Task: estimate the r2SCAN result for Nb (+1.8% [110]/[001] shear strain).
Answer: density of states within about 0.2 eV of the Fermi energy 1.480 states/eV per atom and average Fermi velocity 5.756 10⁵ m/s

Q: What does r2SCAN give for Sc3NiGa3Ge2 [P-62m, #189]?
A: The density of states within about 0.2 eV of the Fermi energy is 0.496 states/eV per atom, the shear modulus (VRH average) is 55.57 GPa, the aggregate Young's modulus Y (VRH) is 140.8 GPa, the C11 is 151.8 GPa, the C12 is 82.56 GPa and the C13 is 61.07 GPa.

Task: estimate the revTPSS result for Ir4N [Pm-3m].
Answer: density of states within about 0.2 eV of the Fermi energy 1.418 states/eV per atom

Q: What does PBEsol give for RbSiTe2 [I4/mcm, #140]?
A: The density of states within about 0.2 eV of the Fermi energy is 0.279 states/eV per atom.

Q: What does LAK give for Ru3Co [Pmm2, #25]?
A: The density of states within about 0.2 eV of the Fermi energy is 0.926 states/eV per atom, the average Fermi velocity is 3.846 10⁵ m/s, the spin polarisation of the electronic states near the Fermi level is 2.78 % and the maximum spin magnetic moment on a single atom is 1.858 μ_B.

Q: What does HSE06 give for MnCoZn2 [I4/mmm, #139]?
A: The density of states within about 0.2 eV of the Fermi energy is 0.227 states/eV per atom, the spin polarisation of the electronic states near the Fermi level is 6.99 % and the maximum spin magnetic moment on a single atom is 3.937 μ_B.

Q: What does PBEsol give for Zr2VN3 [Immm, #71] (uniaxial [100] strain of -0.5%)?
A: The density of states within about 0.2 eV of the Fermi energy is 0.493 states/eV per atom, the spin polarisation of the electronic states near the Fermi level is 22.78 %, the maximum spin magnetic moment on a single atom is 1.099 μ_B, the strain energy E_s is 0.311 meV atom⁻¹ and the uniaxial stress (tension positive) is -1.807 GPa.

Task: estimate the HSE06 result for HfCrN [P4/nmm, #129] (uniaxial [001] strain of +2%).
Answer: density of states within about 0.2 eV of the Fermi energy 0.304 states/eV per atom, strain energy E_s 5.751 meV atom⁻¹ and uniaxial stress (tension positive) 7.443 GPa

Q: What does r2SCAN give for Bi2Te3-type In2Te3?
A: The density of states within about 0.2 eV of the Fermi energy is 0.227 states/eV per atom.

Q: What does HSE12 give for PtSn4 [Ccce, #68]?
A: The density of states within about 0.2 eV of the Fermi energy is 0.210 states/eV per atom.

Q: What does PBEsol give for SnCd3Se4 [I4/mmm, #139] ((001)-plane biaxial strain: -3%)?
A: The density of states within about 0.2 eV of the Fermi energy is 0.189 states/eV per atom, the strain energy E_s is 20.38 meV atom⁻¹ and the average in-plane stress (tensile positive) is -4.948 GPa.

Task: estimate the HSE06 result for Ta3Pd [Cmcm, #63].
Answer: density of states within about 0.2 eV of the Fermi energy 0.628 states/eV per atom